DFT results

* ordered Cd0.5Zn0.5S in Cm, no. 8: DFT-PBEsol average volume per atom 22 Å3/atom
* ordered Hf1.75Ti0.25N in Imm2, no. 44: PET-MAD-S 1.6 (machine-learned potential) average volume per atom 15 Å3/atom
* ordered Hf0.5Zr1.5Pd in P4mm, no. 99: BEEF-vdW average volume per atom 20 Å3/atom
* Be4TeSe3 in Amm2: DFT-PBEsol average volume per atom 19 Å3/atom
* In2V6N in Fm-3m, no. 225: WC average volume per atom 14 Å3/atom
* Ca2RhAgN in P4/mmm: SOGGA11 average volume per atom 20 Å3/atom
* AgPd2V in Fmmm, no. 69: PET-OMat-S (machine-learned potential) average volume per atom 15 Å3/atom
* ordered Ga0.5Al0.5As0.5Sb0.5 in Pmc21, no. 26, ε_biax = +1% in the (100) plane: SCAN0 average volume per atom 26 Å3/atom